Task: estimate the DFT-r2SCAN result for MgIr [C2/m].
Answer: R(450 nm) 59 %, R(550 nm) 54 %, R(633 nm) 53 % and R(650 nm) 53 %

Task: estimate the DFT-r2SCAN result for ordered Hf$_{2.5}$Ti$_{0.5}$In [I4/mmm].
Answer: R(450 nm) 47 %, R(550 nm) 55 %, R(633 nm) 55 % and R(650 nm) 55 %